First-principles data

crystal  space group  experiment  functional  result
LaInGaH  P3m1  -  r²SCAN  calculated band gap 0.00 eV
KH4Cl5  P4/nmm, tetragonal  -  r²SCAN+rVV10  calculated band gap 6.10 eV
thorium oxysulfide (ThOS)  P4/nmm, tetragonal  density = 8.78 g/cm³ (tetragonal)  r²SCAN  crystal density 8.68 g/cc; E_hull (compound itself excluded from the hull) -110 meV per atom; cohesive energy of the solid 7.27 eV per atom
MnS2  Pa-3  -  GGA-PBE  mean atomic volume 14.0 Å^3/atom
Cs2HgTe2  Ibam  -  GGA-PBE  E_hull (compound itself excluded from the hull) -73 meV per atom
Mn7O8  Fm-3m, cubic  -  PBE+U  net magnetization 0.20 μB/atom
scheelite-type NaBiMo2O8  I-4, tetragonal  -  r²SCANh  mean atomic volume 13.1 Å^3/atom
Sc2Pt3Ge2  Pbam, orthorhombic  -  r²SCAN  G 81 GPa; Young modulus 209 GPa